{"compound": "amorphous SiO2 of low density", "system": "one N2 molecule, at one cell's bottleneck, in a ring of 8 Si and 8 O atoms, centred 2.76 Å from the nearest atom of the undisturbed glass, closest contact N to O 2.84 Å", "method": "r2SCAN+rVV10", "remark": "the glass is a bond-switching model; one of the path's saddles is unconfirmed, so the barrier may be too low; the top is approximate, as no saddle converged", "length of the hop over the barrier [Å]": 4.8, "largest net move of an atom of the glass in the hop over the barrier [Å]": 0.0, "barrier of that single hop from its shallower side (at coarser settings) [eV]": 0.20, "barrier of that single hop from its deeper side (at coarser settings) [eV]": 0.20}